Simulation summary

Ga₆As₂PSb₃ (P31m) by HSE06 => calculated band gap 0.00 eV